Calculated properties

Formula, Symmetry, System, Theory, Computed band gap E_g [eV]
V3Mo3Si2, "R32, No. 155", "(10-10) surface, 9.7 Å thick", hybrid DFT (HSE06), 0.0